Simulation summary

A hydrogen–gallium defect pair (Hᵢ–Ga_{Si}) in α-quartz silica (space group P3₂21, No. 154) (μ_tot(q = -1) = 1 μB, μ_tot(q = -2) = 0 μB, q = -2 in a metastable atomic configuration) was studied in HSE06 (remark: it has rearranged away from the named sites; one charge is never the lowest (negative U); the pair isn't bound at some charges), where its (2-/-) charge transition level above the VBM equals 6.62 eV and its (2-/-) charge transition level below the CBM equals 1.20 eV.
the reaction BHN(CH3)2* → N(CH3)2* + BH* on W(110) was studied in r2SCAN+rVV10//rev-vdW-DF2 (remark: the same calculation in rev-vdW-DF2 missed its lab check), where its energy barrier for the surface reaction from the adsorbed initial state equals 1.30 eV.
an interstitial N2 molecule in amorphous InGaZnO4 (cooled at 270 K/ps) (at a site beside a void where it rests at charge 0 as an N2 molecule, with N bonded to no metal, and N bonded to no metal, Fermi level at the conduction band minimum, against N2 gas) was studied in HISS (remark: a learned potential made the glass; not checked against measurements; without dispersion; one site in one model), where its defect formation energy E^f[X^q] for q = 0 equals 1.06 eV.
surface-bound C₂H₅ on the (111) facet of platinum (surface cell area 1.29 nm²) was studied in rev-vdW-DF2 (remark: a forced packing, past saturation), where its work function Φ at 10.1 nm⁻² equals 4.07 eV and its average net Bader charge on each adsorbate at 10.1 nm^-2 equals -0.05 e.
Within r2SCAN, bcc-W(110)/Ta₂N/bcc-W(110) with a roughly 10 Å melt-quenched Ta₂N layer (lowest total energy among 3 small samples, stack order bottom → top, close-packed rows aligned parallel) (remark: a learned potential made the glass; the film is partly ordered) is found to have an average Bader charge per Ta atom in the interlayer of 0.85 e and an average Bader charge per N atom in the interlayer of -1.74 e.
A metal with a share of the trapped electrons at an O vacancy (charge 0) in amorphous form of In₂O₃ was studied in LAK ΔSCF on r2SCAN geometries (remark: not checked against measurements; a learned potential made the glass; most sites may ionize in a larger cell; some sites aren't minima in HSE06; some sites include a lasting rearrangement of the glass), where its In 3d XPS binding-energy shift from the element's average in the defect-free film (mean over the 6 sites 5-fold coordinated by O) equals -0.23 eV.
the surface reaction Mo(acac)2(ads) + H(ads) → Mo(acac)(ads) + Hacac(ads) on Mo(321) (Hacac: acetylacetone (enol), acac: acetylacetonate) was studied in optB88-vdW//rev-vdW-DF2 (remark: this method puts whole depositions too far uphill), where its ΔE of reaction with adsorbates at infinite separation equals 0.49 eV.
orthorhombic YSn₂ (space group Cmcm, No. 63) (r2SCAN-relaxed structure, c < a < b) was studied in HSE06 + Boltzmann transport with a constant relaxation time (remark: the same calculation in r2SCAN missed its lab check on Hall coefficients for a constant mean free path; the mean Hall coefficient's sign depends on the scattering that is assumed), where its ordinary RH (B ∥ a, B → 0, 295 K) equals -0.945 ×10⁻¹⁰ m³/C, its ordinary Hall effect (OHE) coefficient in a weak b-axis magnetic field at 295 K (negative for electrons) equals -0.882 ×10⁻¹⁰ m³/C, its ordinary weak-field Hall coefficient at 295 K with the field along the c axis (negative for electron-like carriers) equals -0.882 ×10⁻¹⁰ m³/C and its low-field ordinary Hall constant at 295 K, averaged over field directions (positive if hole-like) equals -0.903 ×10⁻¹⁰ m³/C.
Within PBEsol on r2SCAN geometries, an added K atom in a-SiCN:H (H content 39 at.%) (q = +1, mean over supercells) (remark: not checked against measurements; the glass is a bond-switching model) is found to have an Em for migration 10 Å away from the lowest-energy site of 0.79 eV.
HNMe2 adsorbed on bare Ni(111) (coverage 1.20 per nm², intact) was studied in r2SCAN+rVV10 (remark: this method missed its lab check), where its binding energy to the surface (negative if bound) equals -1.33 eV.
Within PBEsol on r2SCAN+rVV10 geometries, a vacuum-separated HfO₂ (011) slab containing 8 cation planes and constructed from the non-centrosymmetric orthorhombic structure (space group Pca2_1) (polar axis along c, 1×2 cell, OH⁻ added to the positive face and H⁺ to the negative face, 3 of each per 74 Å² cell) (remark: not checked against measurements; includes the effect of the field from its faces' net charge; it may have no barrier to the lower form; rough, as the bare film leaves this phase; only metastable) is found to have a reaction energy ΔE per +/− charge pair deposited on the surfaces of the adsorbate-free slab, with H₂O as reactant (negative if downhill) of -0.941 eV.
MoO2Cl2 adsorbed on a full inhibitor layer of butyltrihydroxysilane (bound by Si(nBu)(OH)3 + NH2* → SiC4H11O3* + NH3; 3.4 per nm²), less one molecule per cell, on amorphous Si3N4 with 4.3 NH2 and 4.3 NH per nm² (1.16 nm² cell) was studied in r2SCAN+rVV10 (remark: not checked against measurements; one patch of a glass that a learned potential made; the reference layer relaxed to a lower form; the slab has a lower form), where its molecular E_ads, negative for exothermic adsorption equals -1.30 eV.